At the PBEsol level, CsPbCl2Br in P4/mmm (-1% uniaxial strain along [100]) (remark: without LO-TO splitting) shows a highest zone-center phonon frequency of 142 cm-1.
According to rigid-ion Morse (force field), SnGe2SiO8 in Pm (remark: without LO-TO splitting) has a highest zone-center phonon frequency of 957 cm-1.